Computed values

Compound & Space group & Theory & Lowest zone-center optical phonon frequency (negative if imaginary) [1/cm] \\
\hline
SnSi$_{5}$Ge$_{6}$ & No. 156 & PET-OMat-S (machine-learned potential) & 38.63 \\